Q: What does DFT (r2SCAN) give for cubic perovskite cesium strontium chloride (ISPIN = 1)?
A: The density is 2.98 g/cm³ and the cohesive energy is 3.89 eV/atom.

Q: What does r²SCAN+U give for Ca3Fe2O5Cl2 (I4/mmm)?
A: The density is 3.67 g/cm³ and the energy above competing phases is 21 meV/atom.

Q: What does r²SCAN+rVV10 give for MoSi3N4F4 (R3m)?
A: The volume is 13 Å³ per atom.

Task: estimate the DFT (r2SCAN) result for LuMn2 (Cmcm).
Answer: magnetic moment 0.0 μB per atom